Calculated properties

PBEsol at r2SCAN's lattice run on zinc-blende ZnSe (F-43m), vacancy of Se next to interstitial H, charge +1, C2v symmetry finished: mean distance from H to 2 Zn neighbours (for the defect's H, 64-site cell, one k-point) = 1.781 Å